crystal; space group; theory; volume per atom [A^3/atom]
RbAuSe₂; Pmmm, No. 47; HSEsol; 31.3
V2RuB2; Cmmm; r2SCAN meta-GGA; 9.9
NiFeOF₃; Pmn2₁, No. 31; r2SCAN+U; 11.1
Li2PbF6; P42/mnm; HSEsol; 11.6